We ran r2SCAN meta-GGA on C1 N4 Nb2 Ta3 in No. 156 and found that its DOS within ~0.4 eV of E<sub>F</sub> is 0.301 states/eV per atom.

When the (010) surface of AgBi2O3F in P21/m (8.9 Å film) is calculated with HSEsol+SOC, the calculated lowest direct band-gap energy E<sub>dir</sub> is 2.918 eV.

When substitutional vanadium on the Si site in Ge1 Hf2 O8 Si1 in No. 35 (1/4 substitution) is calculated with r2SCAN+D3(BJ)-ATM, the total magnetic moment per cell is 1 μB and the largest on-site spin moment is 0.847 μB.

We ran r2SCAN+D3(BJ) on Al1 Zn3 in No. 123 and found that its volume per atom is 14 Å³ per atom.

When a neutral In vacancy (6-fold site) in Pd2CuIn4 in R-3m (28-atom cell, from the pure elements) is calculated with HSE06 hybrid DFT (remark: doubtful: it includes the strain energy of another functional's geometry), the ΔE<sub>f</sub> is 1.9 eV.

When the Co1 Ni2 Pt2 Si4 (11-20) surface in No. 156 (3.9 Å thick) is calculated with r2SCAN meta-GGA, the DOS within ~0.2 eV of E<sub>F</sub> is 0.738 states/eV per atom.

When ordered SiSe<sub>0.25</sub>S<sub>0.75</sub> in No. 5 is calculated with HSE06 hybrid DFT, the calculated band gap E<sub>g</sub> is 0.8 eV.

When the Sc4 Zr5 (100) surface in No. 139 (9.5 Å thick) is calculated with r2SCAN meta-GGA, the γ<sub>surf</sub> is 1.6 J m-2.